Computed values

Compound; Symmetry; Case; Theory; Remark; Result; experiment
Zn4Cd2S2TeSe3; Cm, monoclinic; -; HSE06; -; calculated minimum direct band gap 1.766 eV; -
SnAl2GaLa2; P-6m2, hexagonal; -; optB88-vdW; doubtful: it includes the strain energy of another functional's geometry; ΔHf -0.6 eV per atom; -
PdAl; Cmcm; on the lattice of AuAl; r²SCAN; -; "D(E) averaged from about 0.2 eV below to about 0.2 eV above EF 0.390 states/eV per atom; mean Fermi speed 8.268 10⁵ m/s"; -
C8H4N2Se2; P21/c, monoclinic; -; LDA; -; harmonic average of the effective mass of holes over crystal directions 3.400 m_0; -
Sc2Rb2Sb2S; I4/mmm, tetragonal; -; HSE06; -; D(E) averaged from about 0.2 eV below to about 0.2 eV above EF 0.129 states/eV per atom; -
TiWS2Se2; P3m1, trigonal; -; rev-vdW-DF2; -; ΔHf -1.0 eV per atom; -
C28H14O6; P21/c, monoclinic; at 8 GPa; r2SCAN+D3(BJ); -; calculated minimum direct band gap 0.447 eV; -
ZnCd2MgTe4; P-42m, tetragonal; -; r²SCAN; -; bulk modulus K 42 GPa; -
Au4V; I4/m, tetragonal; spins up-up-down; LDA; -; magnetic moment per atom 0.1 Bohr magnetons per atom; Au4V (I4/m): saturation moment per atom 0.2 μB (0 K, approximate value, ordered alloy)
NiLa2S4; Fmmm, orthorhombic; -; PBEsol; -; bulk modulus K 92 GPa; -
Ga3AuZr2; R-3m, rhombohedral; -; r²SCAN; -; ΔHf -0.6 eV per atom; -
C10H6F6N2O2; P-1, triclinic; at 4 GPa; rVV10; -; harmonic average of the effective mass of holes over crystal directions 2.855 m_0; -